DFT results

1. a single Ru adatom at an A step (with a square microfacet) of Ni(111): RPBE distance to the nearest Ni atom at the step's foot 2.43 angstrom, Bader charge at the foot of the step 0.00 e, unsigned Hirshfeld atomic spin moment at the foot of the step 2.11 μB